First-principles data

- TiTaNiAu (P4mm), Co-for-Ni substitution, 1 of 8 replaced: PBEsol substitution energy 0.24 eV
- Hf$_2$TiTaN (P4/mmm), Nb-for-Hf substitution, 1 of 12 replaced: HSE06 substitution energy 0.23 eV
- Zn$_2$In$_2$S$_5$ (R3m), Ag-for-Zn substitution (site 1 of 2), 1 of 8 replaced: LDA (remark: doubtful: it includes the strain energy of another functional's geometry) substitution energy 1.48 eV
- Mg$_2$PdGa$_3$ (P6$_3$/mmc), Al-for-Ga substitution, 1 of 18 replaced: HSE06 substitution energy -0.13 eV
- MgFeAlO$_4$ (Imma), N-for-O substitution (next to 2 Al, 1 Fe and 1 Mg), 1 of 16 replaced: PBEsol substitution energy 4.49 eV
- Fe$_2$Te (P$\bar{3}$m1), In-for-Fe substitution (10-fold site), 1 of 16 replaced: PET-OMat-S (machine-learned potential) (remark: doubtful: it includes the strain energy of another functional's geometry) substitution energy 0.89 eV
- ZrCo3B2 (R-3m), Y substituting for Zr (site 1 of 2), 1 in 6: PET-OMAD-S (machine-learned potential) substitution energy 0.75 eV
- Mg$_2$B (C2/m), S-for-B substitution, 1 of 18 replaced: r2SCAN substitution energy 0.80 eV
- Ba$_2$OFAt (C2/m), K-for-Ba substitution (5-fold site), 1 of 12 replaced: r2SCAN substitution energy 4.04 eV
- Zr$_4$NiSn (P4/mcc), Cd-for-Sn substitution, 1 of 4 replaced: HSE06 substitution energy 1.49 eV
- Mg4PdAg2 (R-3m), Pt substituting for Ag, 1 in 8: mBEEF (remark: doubtful: it includes the strain energy of another functional's geometry) substitution energy -1.47 eV
- Ti$_5$S$_4$ (I4/m), Cl-for-S substitution, 1 of 12 replaced: MACE-MPA-0 (machine-learned potential) substitution energy 1.45 eV
- Pd$_{12}$AuIn$_3$ (P4/mmm), Ge-for-In substitution (site 2 of 2), 1 of 6 replaced: PBEsol substitution energy 0.28 eV
- MgO2 (Pa-3), P substituting for Mg, 1 in 8: LAK (remark: doubtful: it includes the strain energy of another functional's geometry) substitution energy 5.69 eV
- SrSiO3 (Pm-3m), Sn substituting for Si, 1 in 8: rev-vdW-DF2 (remark: doubtful: it includes the strain energy of another functional's geometry) substitution energy 3.94 eV
- Ba$_3$La$_4$O$_9$ (R3), Sc-for-La substitution (site 4 of 4), 1 of 8 replaced: PBEsol substitution energy -0.97 eV